Simulation summary

Crystal & Space group & System & Functional & Remark & Result \\
\hline
MoN & Pnma & dissolved Na, rich limits set by the pure elements or spontaneous vacancies, ignoring other compounds & r2SCAN meta-GGA & this method missed its lab check; the perfect host can distort, which makes this less sure; this route is in doubt & equilibrium activation energy of diffusion by Mo vacancies, from its most stable site (Mo-rich) 3.58 eV; equilibrium activation energy of diffusion by Mo vacancies, from its most stable site (N-rich) 2.55 eV \\
moly disilicide (MoSi2) & I4/mmm & Co dissolved, Δμ_i ≤ 0 and vacancy E_f ≥ 0 as the only bounds on the rich limits, no limits from other compounds & r2SCAN meta-GGA & this method missed its lab check; may not be converged with the cell's size; this route is in doubt & equilibrium activation energy of diffusion by Mo vacancies, from its most stable site (Mo-rich) 10.99 eV; equilibrium activation energy of diffusion by Si vacancies, from its most stable site (Mo-rich) 2.43 eV; equilibrium activation energy of diffusion by Mo vacancies, from its most stable site (Si-rich) 8.79 eV; equilibrium activation energy of diffusion by Si vacancies, from its most stable site (Si-rich) 4.46 eV \\
trimolybdenum silicide (Mo3Si) & Pm-3n & Os dissolved, Δμ_i ≤ 0 and vacancy E_f ≥ 0 as the only bounds on the rich limits, no limits from other compounds & PBEsol on r2SCAN geometries & the same calculation in r2SCAN missed its lab check; this route is in doubt & equilibrium activation energy of diffusion by Mo vacancies, from its most stable site (Mo-rich) 5.29 eV; equilibrium activation energy of diffusion by Mo vacancies, from its most stable site (Si-rich) 4.38 eV \\